Calculated properties

monoclinic F₆InSb in C2/m (+0.75% shear, axes [100] and [010]) was studied in DD-RSH-CAM+SOC (remark: doubtful: the cell may not be fully relaxed), where its calculated smallest direct gap equals 7.093 eV.

smithsonite (CO₃Zn) ((112̄0) in-plane biaxial strain of -3%) was studied in GGA-PBEsol, where its calculated smallest direct gap equals 4.607 eV.